Simulation summary

With r²SCAN+rVV10, we obtain for Cs3TmBi2S6 (C2/m) a mean net atomic charge of Cs from Bader analysis of 0.79 e, a mean net atomic charge of Tm from Bader analysis of 1.99 e, a mean net atomic charge of Bi from Bader analysis of 1.39 e and a mean net atomic charge of S from Bader analysis of -1.19 e.
Calculations on CdAlBO4 (I-4) with r²SCAN shifted to the HSE06 gap yield a long-wavelength refractive index of 1.71, an electronic dielectric constant of 2.91, a refractive index at 589 nm of 1.73, a Δn (long-wavelength limit) of 0.010, a Δn(589 nm) of 0.010 and an Abbe number of 54.
With r²SCAN+rVV10, we obtain for C8H12CuN6O4 (P-1) a d_NN(C–H) of 1.07 angstrom, a d_NN(O–N) of 1.23 angstrom, a d_NN(C–N) of 1.33 angstrom and a d_NN(Cu–N) of 1.96 angstrom.
Calculations on the 99Ru Mössbauer resonance in Ru2WAl (P4/mmm) with DFT-r2SCAN yield a Ru Mössbauer isomer shift with respect to ruthenium metal of -0.18 mm/s, a Mössbauer quadrupole coupling of ruthenium of 0.23 mm/s, an EFG V_zz (Ru) of 2.95 ×10²¹ V/m² and a η_Q(Ru) of 0.00.
With r²SCAN+SOC, we obtain for FrZnGaF6 (Imma) a spin splitting of the valence band of 0.00 meV, a coefficient α of the SOC-induced valence-band spin splitting of 0.00 eV Å, an energy separation of the spin-split conduction bands of 0.00 meV and a conduction-band spin-splitting coefficient α of 0.00 eV Å.
With r²SCAN+rVV10, we obtain for Sr2LaAgSe4 (P2/m) a ⟨V_Bader⟩(Ag) of 21.9 Å^3, a ⟨V_Bader⟩(Sr) of 19.2 Å^3, a ⟨V_Bader⟩(La) of 22.0 Å^3 and a ⟨V_Bader⟩(Se) of 36.2 Å^3.
With DFT-r2SCAN, we obtain for Ti8RhPd3 (P4/mmm) a C11 of 245 GPa, a C12 of 108 GPa, a C13 of 129 GPa, a C33 of 190 GPa, a C44 of 89.6 GPa and a C66 of 72.4 GPa.
With DFT-r2SCAN, we obtain for NiPdAl2 (P4/mmm) a CIE L* of 61, an a* value of 13, a CIELAB yellow-blue coordinate b* of -17 and a metric chroma C*_ab of 21.
With DFT-r2SCAN, we obtain for V4CNS2 (P-3m1) an EFG V_zz (C) of 0.55 ×10²¹ V/m², a η_Q(C) of 0.00, an EFG V_zz (N) of -0.04 ×10²¹ V/m², an EFG V_zz (S) of 2.87 ×10²¹ V/m², a η_Q(S) of 0.00 and a S quadrupolar coupling constant C_Q (absolute value) of 4.81 MHz.
Calculations on MgB3O3(OH)5·5H2O (P-1) with r²SCAN+rVV10 yield a CB effective mass m_e* at 13° from the a* direction of 0.54 m_0, a m_e* (10° from [011]) of 0.55 m_0 and a m_e* (14° from [01−1]) of 0.56 m_0.
With DFT-r2SCAN, we obtain for Fe5Pd (Cmmm) a saturation magnetization of 2.26 T and a spin polarization P at the Fermi energy of -55 %.
With r²SCAN+rVV10, we obtain for Ba3SiS5 (Pnma) a ratio of bulk modulus to shear modulus of 1.85, a longitudinal sound velocity v_L of 4.38 km s⁻¹, a S-wave velocity V_S of 2.45 km s⁻¹, a mean sound speed of 2.73 km s⁻¹, a θ_D of 271 K and a minimum lattice thermal conductivity of 0.58 W/(m·K).
With DFT-r2SCAN, we obtain for NaSrYH6 (P3) a CBM effective mass of 0.92 m_0.
Calculations on Sc7HfZr4 (P2/m) with DFT-r2SCAN yield a total DOS at the Fermi energy calculated with SOC of 1.09 per eV per atom and a spin-orbit-corrected cohesive energy E_coh of 4.67 eV per atom.
With r²SCAN+rVV10 shifted to the HSE06 gap, we obtain for Rb3NdTb2Se6 (C2/m) a long-wavelength refractive index of 2.27, an electronic dielectric constant of 5.16, a refractive index at 589 nm of 2.42, a Δn (long-wavelength limit) of 0.115, a Δn(589 nm) of 0.161 and an Abbe number of 11.
With r²SCAN+rVV10, we obtain for AgSn2SeS3 (R-3m) a ρ × λ (worst axis) of 29.6 ×10⁻¹⁶ Ω m².